Ba3Pd2Ag7 [R-3m] by DFT-HSE06 -> density of states N(E) averaged over approximately EF ± 0.4 eV 0.393 states/eV per atom
Ni2PTe2 [P63/mmc], sheet, 3 layers by OFR2 -> computed bandgap 0.00 eV
Cs2TcBr4I2 [I4/mmm] by PET-OMAD-S (machine-learned potential) -> bulk modulus B 14 GPa
TiMnSe4 [C2/m, monoclinic], sheet, 1 layer by rev-vdW-DF2 -> work function φ 5.37 eV
HfZrC [P3m1], (11-20) surface, 8.2 Å film by DFT-PBEsol -> density of states N(E) averaged over approximately EF ± 0.2 eV 0.917 states/eV per atom
ordered Sr0.5Ca0.5RhGe [P4mm, tetragonal], tantalum on the calcium site, 1 in 4 by PET-OMAD-S (machine-learned potential) -> substitution energy 2.11 eV
Ti6CoCu(100) surface [I4/mmm, tetragonal], 4.2 Å film by N12 (remark: doubtful: it includes the strain energy of another functional's geometry) -> surface energy 1.92 J m-2
ordered Sn0.2Ge0.8Te(010) surface [Cm, monoclinic], 8.4 Å film by rVV10 -> ionization potential 4.62 eV
MnCu2Al Heusler alloy by PBEsol+DMFT -> largest lasting magnetic moment of any d shell in the paramagnetic regime 3.250 Bohr magnetons, largest instantaneous d-shell magnetic moment 3.440 Bohr magnetons
Pb3SnS4 [R-3m], (10-10) surface, 3.6 Å film by PET-MAD-S 1.6 (machine-learned potential) -> surface energy 0.43 J m-2
ordered Hf0.25Zr0.75P [Pm-3m, cubic], antimony on the phosphorus site (next to 2 Hf and 4 Zr), 1 in 16 by mBEEF (remark: doubtful: it includes the strain energy of another functional's geometry) -> substitution energy 2.04 eV
Y2Au2Pb [P42/mnm, tetragonal] by DFT-PBEsol -> formation enthalpy -0.83 eV/atom
Mg3La4Y(110) surface [P4/mmm, tetragonal], 8.2 Å film by vdW-DF-cx -> density of states N(E) averaged over approximately EF ± 0.2 eV 1.320 states/eV per atom
In2AlN3(100) surface [I-4m2, tetragonal], 6.7 Å film by DFT-r2SCAN -> surface energy 1.72 J m-2
WAlO4 [C2/m, monoclinic], palladium on the aluminum site, 1 in 8 by DFT-HSE06 -> computed width of the largest electronic gap close to EF 0.856 eV, computed HOMO-LUMO energy gap ΔEHL 0.000 eV
NiAs-type AlAs [P63/mmc, hexagonal], chromium on the aluminum site, 1 in 18 by DFT (LDA) (remark: doubtful: it includes the strain energy of another functional's geometry) -> substitution energy 0.89 eV